Simulation summary

| formula | symmetry | system | theory | remark | substitution energy E_sub [eV] |
|---|---|---|---|---|---|
| VMo₂TaS₈ | Pmm2 | In_Mo (site 2 of 2), 1 in 4 | r²SCAN | doubtful: it includes the strain energy of another functional's geometry | 4.01 |